Computed values

| Crystal | Space group | Method | E$_{form}$ [eV atom⁻¹] |
|---|---|---|---|
| Zr$_3$TaN$_4$ | Pm$\bar{3}$m | DFT (PBEsol) | -1.71 |